Calculated properties

r2SCAN predicts that RhIrAl2 [Fm-3m] has an ε$_{1}$ at 633 nm of 0.42.
r²SCAN + spin-orbit coupling gives p-type conduction in Zn$_{4}$InAs$_{3}$ [R$\bar{3}$m] (remark: The undoped crystal's own electrons and holes change the coefficient by 10 μV/K or more up to 10²¹ per cm³ at 300 K, up to 10²¹ at 600 K and up to 10²¹ at 900 K, and the second set's often at heavier doping and lower temperature too. Those values, of which some even have their sign reversed, hang on the overlap, and on giving electrons and holes the same relaxation time. r2SCAN can close a real gap. HSE06 gives these bands no gap) a maximum S²σ/τ at 600 K of 0.024 ×10¹⁰ W/(m K² s) and a maximum S²σ/τ at 900 K of 0.076 ×10¹⁰ W/(m K² s).
HSE06 gives elpasolite Cs$_{2}$NaPuCl$_{6}$ a theoretical band gap E$_{g}$ of 3.71 eV.
r²SCAN + spin-orbit coupling gives p-type conduction in Ba$_{3}$SiO [Pnma] (remark: The undoped crystal's own electrons and holes change the coefficient by 10 μV/K or more up to 10¹⁹ per cm³ at 600 K and up to 10²⁰ at 900 K, and the second set's often at heavier doping and lower temperature too. Those values hang on the gap, and on giving electrons and holes the same relaxation time. r2SCAN usually makes a gap too narrow) an absolute Seebeck coefficient S(T = 900 K) at doping level N = 1e+18 cm⁻³ of 1 μV K⁻¹.
r²SCAN with HSE06 band edges gives manganese replacing bismuth in Ba$_{2}$LaBiO$_{6}$ [C2/m] (at the chemical potential limit most favorable to the defect) (remark: further charges may be stable) a defect formation energy ΔH$_{D}$,q (q = +3, E$_{F}$ = E$_{V}$) of -0.45 eV, a defect formation energy ΔH$_{D}$,q (q = +2, E$_{F}$ = E$_{V}$) of 0.02 eV, a defect formation energy ΔH$_{D}$,q (q = +1, E$_{F}$ = E$_{V}$) of 0.88 eV, a defect formation energy ΔH$_{D}$,q (q = 0, E$_{F}$ = E$_{V}$) of 1.99 eV and a defect formation energy ΔH$_{D}$,q (q = -1, E$_{F}$ = E$_{V}$) of 3.17 eV.
r²SCAN+rVV10 with HSE06 band edges gives monolayer BiOBr on ZrC(100) (remark: this method failed a lab check: a barrier's change between two contacts, against spectra) a barrier height Φ$_{Bn}$ of -0.557 eV.
r2SCAN predicts that the 193Ir nuclear gamma resonance (NGR) spectrum of Ti$_{11}$Ir$_{4}$Ga$_{9}$ [Cmmm] has a Mössbauer quadrupole splitting of iridium of 2.53 mm/s, an iridium electric field gradient (V$_{zz}$) of 16.2 ×10²¹ V/m² and an EFG asymmetry parameter η at the Ir site of 0.24.
r2SCAN predicts that ZrAuAl [Pnma] has an Au quadrupolar coupling constant C$_{Q}$ (absolute value) of 167 MHz and a highest ν$_{NQR}$(Au) of 84.4 MHz.
HSE06 + spin-orbit coupling predicts that electron transport in SrTiSiO$_{5}$ [C2/c] has a maximum S²σ/τ at 300 K of 26 ×10¹⁰ W/(m K² s), a maximum S²σ/τ at 600 K of 48 ×10¹⁰ W/(m K² s) and a maximum S²σ/τ at 900 K of 60 ×10¹⁰ W/(m K² s).
r²SCAN+rVV10 gives C$_{2}$H$_{6}$N$_{4}$O$_{4}$PRb [Fdd2] (T = 300 K) a lattice thermal conductivity (k$_{L}$) of 1.0 W/(m·K), a lattice contribution to thermal conductivity in the isotopically pure limit of 1.0 W/(m·K) and a heat-capacity-weighted anharmonic linewidth (% of frequency) of 3.4.
r²SCAN with HSE06 band edges predicts that chlorine replacing oxygen in rutile GeO$_{2}$ (at the chemical potential limit most favorable to the defect) (remark: further charges may be stable) has a defect formation energy ΔH$_{D}$,q (q = +1, E$_{F}$ = E$_{V}$) of 0.98 eV.
GW (G0W0 from r²SCAN) predicts that Ag$_{2}$S [Cmcm] has a theoretical min. direct gap of 2.35 eV, a theoretical SOC-corrected band gap of 2.21 eV and a theoretical E$_{g}$^dir (with SOC) of 2.35 eV. Experiment gives Ag2S (P21/c) a band gap of 1.14 eV. Experiment gives Ag2S (low-temperature monoclinic, P21/c) a band gap of 1.0 eV (298 K).